DFT results

According to DFT-PBEsol, monoclinic Na2SrGeSb2(PO4)6 in C2/c, No. 15 has a crystal density of 3.66 g/cm3.
According to DFT (r2SCAN), orthorhombic K3TaO4 in Pnma, No. 62 has a cell volume per atom of 17.9 Å^3/atom.